Computed values

Crystal	Case	Theory	Remark	E_slab+ads − E_slab − E_ads,free [eV]
AsH3 adsorbed on silicon (100)-(2×1) terminated with one Cl per dimer atom	molecular adsorbate, areal density 0.85 nm⁻²	r2SCAN+rVV10	not checked against measurements	-0.15